* monoclinic Al16Ga8In7CoO48 in C2: r2SCANh calculated bandgap 1.68 eV
* tetragonal CuZrMg2 in I4/mmm: DFT-r2SCAN net magnetic moment μ 0.00 μB per atom
* tetragonal Sn2Ni4Sr in I4/mcm: DFT-PBEsol elastic shear modulus 38 GPa, elastic modulus 104 GPa
* orthorhombic Lu3Ge4 in Cmcm: DFT-r2SCAN heat of formation -0.76 eV atom⁻¹
* tetragonal Sn2HgPr in P4/mmm: r2SCAN+rVV10 (remark: 4f levels left out) calculated bandgap 0.00 eV
* ikunolite (Bi4S3), (0001) facet: r2SCAN+D4 surface energy σ 0.16 J/m²
* triclinic IrCd15O8Te8 in P1: DFT-HSE06 calculated bandgap 0.12 eV
* Sc3S4 in I4/mmm: DFT-r2SCAN net magnetic moment μ 0.00 μB per atom
* cubic PdNi2Te4 in Fd-3m: DFT-r2SCAN maximum local magnetic moment 0.19 μ_B, μ_0M_s 0.03 T, magnitude of the spin polarization at the Fermi level 12 %, E(lowest non-FM order) − E(FM) 4 meV per magnetic atom
* monoclinic GeTe2O6 in P21/c: DFT-r2SCAN net magnetic moment μ 0.00 μB per atom
* GaAlP2S8 in P222: DFT-HSE06 calculated bandgap 3.71 eV
* B82-AlZr2: r2SCAN+rVV10 net magnetic moment μ 0.00 μB per atom
* Sr2Sb2O7 in Imma: the study of doping limits (r2SCAN, against HSE06's band edges) depth of the n-type pinning level below the bottom of the conduction band -0.94 eV, p-type doping limit above the VBM 0.81 eV
* monoclinic V3Th2KO12 in C2/c: r2SCAN+U heat of formation -3.05 eV atom⁻¹
* AgIn12V3O28 in P1: DFT-r2SCAN heat of formation -1.78 eV atom⁻¹
* rhombohedral Co17Y2(10-10): DFT-r2SCAN work function 4.06 eV
* rhombohedral YCe6O12 in R-3: DFT-r2SCAN (remark: the magnetic order is undecided) net magnetic moment μ 0.16 μB per atom
* monoclinic Hf4CaSr3O12 in Pm: DFT-HSE06 V/N 13.4 Å³/atom
* tetragonal InPdSb in P42/mmc: r2SCAN+rVV10 heat of formation -0.39 eV atom⁻¹
* monoclinic Zr8PdPb7O24 in Cm: B3LYP mass per unit volume 7.40 g/cm3, formation energy ΔEcp relative to the most competing phases 96 meV/atom
* CuGaSnS4 in I-4, (100) surface: DD-RSH-CAM, as a correction to r2SCAN+rVV10 (remark: a learned potential puts a cut that couldn't be used 0.06 J/m² lower) IP (DD-RSH-CAM) 7.07 eV, DD-RSH-CAM electron affinity 4.24 eV
* hexagonal TlCsO2 in P63/mmc: DFT-r2SCAN elastic shear modulus 22 GPa, elastic modulus 60 GPa
* tetragonal TiHg7Rb16F32(2 0 1) in P4/mmm: DFT-r2SCAN (remark: perhaps lowered by a distortion) surface energy σ 0.14 J/m²
* Ba16Cu32O31S in Imm2, (013) surface: DFT-r2SCAN surface energy σ 0.69 J/m²